compound, symmetry, system, functional, isotropic ¹⁴N hfcc [MHz], dipolar hyperfine coupling T of ¹⁴N (A∥ = A_iso + 2T) [MHz], ¹⁴N quadrupole coupling constant e²qQ/h [MHz], local spin population from Voronoi analysis [electrons]
wurtzite AlN, P63mc, "B on Al's site next to Mg on Al's site, charge +1, spin 1, about Cs symmetry, nucleus: N with 3 Al at 1.91 Å and 1 Mg at 2.35 Å, 5.21 Å from the atom with the most spin", DD-PBE0 on HSE06 geometries, 8.09, 15.8, 5.42, 0.677